Calculated properties

CdHgZn2Se2S2 [Pm] was studied in DFT (LDA), where its energy of mixing from CdHgZn2S4 and CdHgZn2Se4 in the Pm structure equals 7.049 meV/atom.